{"compound": "Cr(Se2O5)(HSeO3)", "space_group": "Pnma", "method": "r²SCAN+U", "mean Bader effective charge Q_B of Cr [e]": 1.94, "mean Bader effective charge Q_B of H [e]": 0.62, "mean Bader effective charge Q_B of Se [e]": 2.10, "mean Bader effective charge Q_B of O [e]": -1.11}
{"compound": "hexagonal sodium tin nitride NaSnN", "space_group": "P63mc", "method": "r²SCAN+rVV10", "m_e* in the ab plane [m_0]": 0.24, "electron effective mass m_e* along the c direction [m_0]": 0.22}
{"compound": "LaAlGe", "space_group": "P-6m2", "method": "DFT-r2SCAN", "volume-normalized absorption cross section of a small nanosphere in water (400–700 nm) [μm²/μm³]": 17, "volume-normalized absorption cross section of a small nanosphere in water (700–1350 nm) [μm²/μm³]": 4.7}
{"compound": "tetragonal intermetallic BaCu4Ga4", "space_group": "I4/m", "method": "DFT-r2SCAN", "D(E_F) [per eV per atom]": 0.17}
{"compound": "Mn2O(PO4)", "space_group": "Pnma", "method": "r²SCAN+U", "E_form [eV per atom]": -2.3}
{"compound": "orthorhombic intermetallic Ni5Ga3Sn2", "space_group": "Cmcm", "method": "DFT-r2SCAN", "plasma frequency ω_p [eV]": 4.50, "rms electron group velocity at E_F [×10⁵ m/s]": 5.31, "ρ_0 × λ [×10⁻¹⁶ Ω m²]": 13.6, "minimum plasma energy ħω_p [eV]": 3.72, "Drude plasma energy (maximum over directions) [eV]": 5.76, "ρλ product along the best axis [×10⁻¹⁶ Ω m²]": 9.07}
{"compound": "1T-VSeS", "method": "r²SCAN+rVV10", "V/N [Å³ per atom]": 19}
{"compound": "monoclinic Ag2RbIBr2", "space_group": "P21/m", "method": "r²SCAN+rVV10", "C11 [GPa]": 20.2, "C12 [GPa]": 12.4, "C13 [GPa]": 9.6, "C22 [GPa]": 34.0, "C23 [GPa]": 11.1, "C33 [GPa]": 16.4}
{"compound": "monoclinic PtLa4AsS2", "space_group": "P2/m", "method": "r²SCAN+rVV10", "As-site V_zz [×10²¹ V/m²]": 1.42, "EFG asymmetry parameter η at the As site": 0.75, "magnitude of the As quadrupole coupling constant [MHz]": 10.7, "highest NQR transition frequency for As [MHz]": 5.82}
{"compound": "orthorhombic YB3O6", "space_group": "Ibam", "method": "DFT-r2SCAN", "E_form [eV per atom]": -3.0}
{"compound": "orthorhombic PtAgAsS2", "space_group": "Cmc21", "method": "DFT-r2SCAN", "average volume of silver atoms by Bader partitioning [Å³]": 20.7, "average volume of platinum atoms by Bader partitioning [Å³]": 18.0, "average volume of arsenic atoms by Bader partitioning [Å³]": 16.2, "average volume of sulfur atoms by Bader partitioning [Å³]": 21.0}
{"compound": "La2Rh3AuGa4", "space_group": "P-4m2", "method": "DFT-r2SCAN", "remark": "elastically unstable", "C11 [GPa]": 128, "C12 [GPa]": 95.9, "C13 [GPa]": 116, "C33 [GPa]": 151, "C44 [GPa]": 34.8, "C66 [GPa]": -14.1}
{"compound": "Ru2AlSi", "space_group": "P4/mmm", "method": "DFT-r2SCAN", "average volume of ruthenium atoms by Bader partitioning [Å³]": 17.9, "average volume of aluminum atoms by Bader partitioning [Å³]": 4.3, "average volume of silicon atoms by Bader partitioning [Å³]": 10.5}
{"compound": "CaBi3Ru4O14", "space_group": "C2", "system": "99Ru Mössbauer spectrum", "method": "DFT-r2SCAN", "mean isomer shift δ with respect to metallic ruthenium [mm/s]": -0.23}
{"compound": "rhombohedral intermetallic SrCaMg2In4", "space_group": "R-3m", "method": "DFT-r2SCAN", "reflectance at 450 nm [%]": 67, "reflectance at 550 nm [%]": 66, "reflectance at 633 nm [%]": 61, "reflectance at 650 nm [%]": 61}
{"compound": "rhombohedral Tl3Rb3GeO8", "space_group": "R-3m", "method": "DFT-r2SCAN", "V/N [Å³ per atom]": 17}